Computed values

Formula  Space group  System  Theory  Result  experimental value
tetragonal Hf3Ni2Cu  P4/mmm  -  SevenNet-l3i5 (machine-learned potential)  lowest optical phonon at the zone centre (negative if imaginary) 46.93 cm⁻¹  -
RbCdInBr6  P312  -  GGA-PBEsol  lowest optical phonon at the zone centre (negative if imaginary) 32.30 cm⁻¹; mean electronic relative permittivity 3.303; long-wavelength refractive index (mean over directions) 1.817; birefringence (extraordinary less ordinary index) -0.175  -
hexagonal diamond Si  P63/mmc  -0.5% uniaxial strain along [0001]  GGA-PBEsol  lowest optical phonon at the zone centre (negative if imaginary) 91.27 cm⁻¹; mean lattice thermal conductivity at 300 K 102.5 W/(m K); lattice thermal conductivity across the c axis at 300 K 105.5 W/(m K); lattice thermal conductivity along the c axis at 300 K 96.40 W/(m K); mean lattice thermal conductivity at 300 K with a single isotope of each element 107.4 W/(m K)  unstrained Si (diamond cubic, Fd-3m): thermal conductivity = 150 W/(m K) (300 K); unstrained Si (diamond, Fd-3m): thermal conductivity = 1.48 W/(cm K) (300 K), thermal conductivity = 148 W/(m K)
tetragonal Sc2TeSe3  P-4m2  -  SevenNet-0 (machine-learned potential)  lowest optical phonon at the zone centre (negative if imaginary) 52.14 cm⁻¹  -
rhombohedral Sn3Te5Se  R3  -  rVV10  lowest optical phonon at the zone centre (negative if imaginary) 48.67 cm⁻¹  -
hexagonal InBiO2  P63/mmc  -  PET-OMat-S (machine-learned potential)  lowest optical phonon at the zone centre (negative if imaginary) 13.88 cm⁻¹  -
RbY2InS4  P-6m2  -2% biaxial strain in the (11-20) plane  GGA-PBEsol  lowest optical phonon at the zone centre (negative if imaginary) 47.71 cm⁻¹; mean electronic relative permittivity 6.719; long-wavelength refractive index (mean over directions) 2.592  -
monoclinic chlorine monofluoride  P21/c  -  rVV10  lowest optical phonon at the zone centre (negative if imaginary) 47.93 cm⁻¹  -